According to r2SCAN+rVV10, Ba₅P₄ (Pnma, No. 62) has a K0 of 37 GPa. At the r2SCAN+rVV10 level, I₄NbOTl (C2, No. 5) shows a K0 of 19 GPa. According to r2SCAN+rVV10, F₃₆Mo₃O₄Sb₄Ti (P1, No. 1) has a density ρ of 3.85 g/cm3, an energy relative to competing phases of 62 meV/atom and a cohesive energy (E_coh) of 4.15 eV/atom. According to r2SCAN (on a learned potential's structures, which DFT didn't relax again where its forces were small, with any size correction from that potential's own relaxations), BaRuO4 (P21/c) has a migration energy Em of Cu_i along the easiest route of 0.647 eV. At the HSE06+D3 level, HgS₂Zr (C2/m, No. 12) shows a net magnetic moment μ of 0.00 μB/atom. At the HSE06 hybrid DFT level, K2TeO3 (P-3) shows a formation energy of -1.49 eV/atom. According to r2SCAN meta-GGA, NpO₃Rb (Pm-3m, No. 221) (remark: the magnetic order is undecided) has a maximum magnetic moment on an individual atom of 1.84 μB, a volume magnetization μ0M of 0.29 T, an absolute value of the spin polarization at EF of 100 % and a lowest energy among non-FM spin configurations, referenced to FM of 2 meV per magnetic atom. According to r2SCAN+rVV10, GdLaN₂ (R-3m, No. 166) has a density ρ of 7.99 g/cm3, an energy relative to competing phases of 34 meV/atom and a cohesive energy (E_coh) of 6.21 eV/atom. According to r2SCAN meta-GGA, Lu₂Ge₂O₇ (lutetium digermanate) (C2/m, No. 12) has a G-modulus of 56 GPa and a Young's modulus of 148 GPa. At the r2SCAN meta-GGA level, ordered W₀.₅Mo₀.₅ (Fd-3m, No. 227) shows a volume of 15.8 Å3/atom. At the r2SCAN meta-GGA level, InO₄Os (P2₁/c, No. 14) shows a calculated VBM–CBM gap of 0.48 eV. At the r2SCAN meta-GGA level, CoGaMn (P4/nmm, No. 129) shows a G-modulus of 71 GPa and a Young's modulus of 181 GPa. At the r2SCAN+U level, the perovskite O₃TbV (121) surface (Pnma, No. 62) shows an adsorption energy of atomic hydrogen on a surface anion of -0.21 eV. According to r2SCAN meta-GGA, Mg₆Sn₂Sr (P4/mmm, No. 123) has a net magnetic moment μ of 0.00 μB/atom. According to r2SCAN+rVV10, CaZnSe2 (P-4m2) has a net magnetic moment μ of 0.00 μB/atom. According to r2SCAN+rVV10, Ag₅Cd₃ (Cmmm, No. 65) has a density ρ of 10.13 g/cm3, an energy relative to competing phases of 2 meV/atom, a cohesive energy (E_coh) of 2.54 eV/atom and a DOS at EF of 0.27 per eV per atom. At the r2SCAN meta-GGA level, GeTi (Pnma, No. 62) shows an average energy of a set of vacancies of 1.69 eV. According to r2SCAN meta-GGA, the Fe₂Ir₃ (0001) surface (R-3m, No. 166) (remark: on (0001), next to Ir) has a dissociation barrier of adsorbed H₂O (r2SCAN) of 0.99 eV, a r2SCAN activation energy for H₂O dissociation from the gas phase of 0.73 eV, a r2SCAN energy of H₂O fragments coadsorbed on neighboring sites of 0.31 eV and a r²SCAN transition state energy for dissociative chemisorption of H₂O of 0.726 eV. At the an optimally tuned hybrid (PBE-based) level, Ga₄K₂O₇ (P-31m, No. 162) shows a tuned percentage of short-range HF exchange of 29.9 % and a spread of the Wannier function used for tuning of 1.08 Å². At the r2SCAN meta-GGA level, half-Heusler BiMgNi (remark: −1.68 eV on another face) shows an Ead of S using r²SCAN of -2.42 eV. At the DFT (PBEsol) level, C₂Nb₂V (C2/m, No. 12) shows a K0 of 240 GPa. At the r2SCAN meta-GGA level, S₂Sc (C2/m, No. 12) shows a formation energy of -1.76 eV/atom. According to r2SCAN+rVV10, AsCuPtSe₂ (Cmc2₁, No. 36) has a K0 of 111 GPa. At the a search for surface states (r2SCAN+rVV10) level, CdCu₂SSnTe₃ (Cm, No. 8) (remark: a learned potential puts a cut that couldn't be used 0.14 J/m² lower; a narrow gap among heavy atoms, without spin-orbit coupling) shows a calculated energy depth to which empty surface states extend into the bandgap of 0.00 eV, a calculated extension of filled surface states into the gap from the valence band edge of 0.00 eV and a calculated part of the energy gap Eg taken up by surface states of 0.00 eV.